Computed values

- ZnSbF5 [P2_1/c, monoclinic]: r²SCAN total (electronic + ionic) dielectric constant 11